clean Mo(110) surface, reaction Ru(acac)2(CO)2 → C12H13O6Ru* + H* (by C-H scission; Ru(acac)2(CO)2 = bis(acetylacetonato)dicarbonylruthenium), 1.54 nm² cell, gas at 10 Pa
functional: transition-state theory on rev-vdW-DF2//r2SCAN+rVV10
remark: this method missed its lab check on sticking probabilities; a lower path may exist; the adsorbed molecule has a nearly broken bond; with estimated vibrations
Arrhenius activation energy of the reaction from the adsorbed state (250 °C): 0.45 eV
log10 of the rate constant of the reaction from the adsorbed state in s⁻¹ (250 °C): 7.6

clean Cu(100) surface, reaction [C6H5N]H* + Hf(NMe2)4 → [C6H5N]Hf(NMe2)3* + HNMe2 (Hf(NMe2)4 = tetrakis(dimethylamido)hafnium) at a full inhibitor layer of aniline (bound by aniline → C6H6N* + ½ H2; 3.9 per nm²), less one molecule per cell,, 1.01 nm² cell, gas at 10 Pa
functional: transition-state theory on r2SCAN+rVV10
remark: not checked against measurements; with estimated vibrations
log10 of the net rate per site in s⁻¹, ignoring competing reactions (150 °C): -9.1
log10 of the net rate per site in s⁻¹, ignoring competing reactions (250 °C): -8.4
log10 of the net rate per site in s⁻¹, ignoring competing reactions (350 °C): -7.9

amorphous Si2N2O with 1.7 NH2, 3.4 OH and 3.4 NH per nm², reaction Mo(PhEt)2 → Mo(PhEt)* + PhEt (Mo(PhEt)2 = bis(ethylbenzene)molybdenum), 1.18 nm² cell, gas at 10 Pa
functional: transition-state theory on optB88-vdW//r2SCAN+rVV10
remark: r2SCAN+rVV10 missed its lab check on sticking probabilities; a lower path may exist; a spin crossing wasn't calculated; a structure isn't fully relaxed; crowded by its periodic images; its edge-sharing tetrahedra may be unusually reactive; its electronic state is in doubt; one patch of a glass that a learned potential made; the adsorbed product is no minimum; the products lie above the transition state; the saddle may be that of another motion; the slab has a lower form; with estimated vibrations
log10 of the net rate per site in s⁻¹, ignoring competing reactions (150 °C): -22.3
log10 of the net rate per site in s⁻¹, ignoring competing reactions (250 °C): -18.4
log10 of the net rate per site in s⁻¹, ignoring competing reactions (350 °C): -15.8
log10 of the net rate per site in s⁻¹, ignoring competing reactions (450 °C): -13.8

native W oxide modelled as amorphous WO3 at an OH density of 4.1 nm⁻², after the reaction O-H* + MoOCl4 → O-MoOCl3* + HCl, reaction MoOCl3* + H2 → MoHOCl2* + HCl, 1.46 nm² cell, gas at 10 Pa
functional: transition-state theory on r2SCAN+rVV10
remark: not checked against measurements; one patch of a glass that a learned potential made; the precursor's own reaction is doubtful; the reference surface relaxed to a lower form
Arrhenius activation energy of the reaction from the adsorbed state (250 °C): 1.27 eV
log10 of the prefactor of the reaction from the adsorbed state in s⁻¹ (250 °C): 10.2
log10 of the rate constant of the reaction from the adsorbed state in s⁻¹ (250 °C): -1.9
log10 of the reverse rate constant in s⁻¹ (250 °C): 7.7
Arrhenius activation energy of desorption of the gaseous product (250 °C): 0.26 eV
log10 of the prefactor of desorption of the gaseous product in s⁻¹ (250 °C): 14.4

amorphous Si3N4, surface groups: 4.3 NH2/nm² + 4.3 NH/nm², HfCl4 adsorbed on a full inhibitor layer of phenol (bound by phenol → C6H5O* + H*; 1.7 per nm²), 1.16 nm² cell
functional: rev-vdW-DF2//r2SCAN+rVV10
remark: not checked against measurements; one patch of a glass that a learned potential made; the slab has a lower form
molecular adsorption energy (negative if bound): -1.70 eV

clean TiN(100), reaction [C6H6N]* + InMe3 → Me* + [C6H6N]InMe2 (InMe3 = trimethylindium) at a full inhibitor layer of aniline (bound by aniline → C6H6N* + ½ H2; 4.5 per nm²), 1.78 nm² cell, gas at 10 Pa
functional: transition-state theory on optB88-vdW//r2SCAN+rVV10
remark: not checked against measurements; no saddle was found; the products lie above the transition state; with estimated vibrations
log10 of the reaction probability per collision (250 °C): -18.0

clean Ru(0001) surface, reaction C8H17S* → C8H17* + S* at a full inhibitor layer of 1-octanethiol (bound by OctSH → C8H17S* + ½ H2; 5.7 per nm²), 1.57 nm² cell
functional: optB88-vdW//r2SCAN+rVV10
remark: r2SCAN+rVV10 missed its lab check on layers' densities and losses
activation barrier: 0.69 eV

wurtzite CoO(0001) with 5.7 bridging OH per nm² (a model of native cobalt oxide), reaction O-H* + MoO2Cl2 → O-MoO2Cl* + HCl at a full inhibitor layer of butylphosphonic acid (bound by BuPO3H2 → PC4H10O3* + H*; 2.8 per nm²), 1.40 nm² cell, gas at 10 Pa
functional: transition-state theory on HSE06-D3(BJ)//r2SCAN+rVV10
remark: not checked against measurements; an unconfirmed saddle; its electronic state is in doubt; with estimated vibrations
Arrhenius activation energy of the reaction from the adsorbed state (400 °C): 1.55 eV
log10 of the rate constant of the reaction from the adsorbed state in s⁻¹ (400 °C): 1.6
log10 of the reaction probability per collision (400 °C): -7.7

amorphous HfO2 with 6.7 OH per nm², reaction [C4H9S]* + HfCpCl3 → Cl* + [C4H9S]Hf(C5H5)Cl2 (HfCpCl3 = trichloro(cyclopentadienyl)hafnium) at a full inhibitor layer of butanethiol (bound by BuSH + OH* → C4H9S* + H2O; 3.3 per nm²), 1.19 nm² cell, gas at 10 Pa
functional: transition-state theory on optB88-vdW//r2SCAN+rVV10
remark: not checked against measurements; from a constrained structure, not a true saddle; in the adsorbed product the ligand only bridges to the surface; one patch of a glass that a learned potential made; the constraint may raise the top; the products lie above the transition state; with estimated vibrations
log10 of the reverse rate constant in s⁻¹ (250 °C): 9.6

bare Ir(111), reaction MoO2Cl2 → MoO2Cl* + Cl* at a full inhibitor layer of aniline (bound by aniline → aniline*; 1.3 per nm²), less one molecule per cell,, 1.59 nm² cell
functional: optB88-vdW//r2SCAN+rVV10
remark: not checked against measurements; an unconfirmed saddle
transition-state energy (relative to the separated reactants): -1.62 eV
activation barrier (from the adsorbed state): 0.47 eV
shift of the transition-state energy by the inhibitor (inhibited less uninhibited surface, each at its best site): 0.19 eV

amorphous Al2O3 with 7.2 OH per nm², H2 adsorbed on a full inhibitor layer of 2,2,6,6-tetramethyl-3,5-heptanedione (enol) (bound by Hthd + OH* → C11H19O2* + H2O; 1.8 per nm²), 1.11 nm² cell
functional: r2SCAN+rVV10
remark: this method missed its lab check on layers' densities and losses; one patch of a glass that a learned potential made; the slab has a lower form
molecular adsorption energy (negative if bound): -0.11 eV

amorphous SiO2 with 4.1 OH per nm², reaction O-[C6H15Si]* + HfCl4 → O-HfCl3* + [C6H15Si]Cl at a full inhibitor layer of (tert-butyl)(dimethylamino)dimethylsilane (bound by SiMe2(tBu)(NMe2) + H* → SiC6H15* + C2H7N; 2.1 per nm²), less one molecule per cell,, 1.45 nm² cell
functional: optB88-vdW//r2SCAN+rVV10
remark: not checked against measurements; one patch of a glass that a learned potential made; the slab has a lower form
transition-state energy (relative to the separated reactants): 0.82 eV
activation barrier (from the adsorbed state): 2.00 eV
reaction energy (from the separated reactants to the adsorbed products): -0.46 eV
reaction energy (from the separated reactants to the separated products): 0.32 eV

clean W(110) surface, reaction Hf(MeCp)2Me(OMe) → Hf(MeCp)2(OMe)* + Me* (Hf(MeCp)2Me(OMe) = methoxo(methyl)bis(methylcyclopentadienyl)hafnium) at a full inhibitor layer of aniline (bound by aniline → C6H6N* + ½ H2; 2.7 per nm²), less one molecule per cell,, 1.48 nm² cell, gas at 10 Pa
functional: transition-state theory on rev-vdW-DF2//r2SCAN+rVV10
remark: not checked against measurements; a lower path may exist; an unconfirmed saddle; with estimated vibrations
Arrhenius activation energy of the reaction from the adsorbed state (250 °C): 0.77 eV
log10 of the rate constant of the reaction from the adsorbed state in s⁻¹ (250 °C): 2.3
log10 of the forward rate per site in s⁻¹, ignoring the reverse reaction (250 °C): -3.7

bare TaN(100) (cubic, distorted), reaction HfCl4 → HfCl3* + Cl* at a full inhibitor layer of (dimethylamino)trimethylsilane (bound by SiMe3(NMe2) → SiC5H14N* + ½ H2; 1.9 per nm²), less one molecule per cell,, 1.54 nm² cell, gas at 10 Pa
functional: transition-state theory on optB88-vdW//r2SCAN+rVV10
remark: not checked against measurements; its electronic state is in doubt; the ideal slab's distortion is peculiar to this cell; with estimated vibrations
Arrhenius activation energy of the reaction from the adsorbed state (250 °C): 0.56 eV
log10 of the rate constant of the reaction from the adsorbed state in s⁻¹ (250 °C): 7.7
log10 of the reverse rate constant in s⁻¹ (250 °C): 7.5
log10 of the forward rate per site in s⁻¹, ignoring the reverse reaction (250 °C): 4.1

bare β-Mo2N(001), reaction SiMe3(NMe2) → C5H14NSi* + H* (by C-H scission, on the surface's metal atoms; SiMe3(NMe2) = (dimethylamino)trimethylsilane), 1.44 nm² cell, gas at 10 Pa
functional: transition-state theory on rev-vdW-DF2//r2SCAN+rVV10
remark: this method missed its lab check on sticking probabilities; its electronic state is in doubt; r2SCAN+rVV10's magnetism here may be an artefact; the slab has a lower form
Arrhenius activation energy of the reaction from the adsorbed state (250 °C): 0.41 eV
log10 of the rate constant of the reaction from the adsorbed state in s⁻¹ (250 °C): 8.4
log10 of the reverse rate constant in s⁻¹ (250 °C): 3.3
log10 of the reaction probability per collision (250 °C): 0.0

clean NiAl(110), reaction Hf(NMe2)4 → Hf(NMe2)3* + NMe2* (Hf(NMe2)4 = tetrakis(dimethylamido)hafnium) at a full inhibitor layer of butanethiol (bound by BuSH → C4H9S* + ½ H2; 6.5 per nm²), less one molecule per cell,, 0.92 nm² cell
functional: r2SCAN+rVV10
remark: a surface atom is drawn up, over an unknown barrier; an inhibitor lifts off the surface, over an unknown barrier; an unconfirmed saddle; includes a rearrangement of the surface; the inhibitors move aside, over an unknown barrier; the reference layer relaxed to a lower form
Bader charge of the reacting Ni atom at the transition state: 0.35 e
Bader charge of the reacting Hf atom at the transition state: 2.33 e
Bader charge of the reacting N atom at the transition state: -1.18 e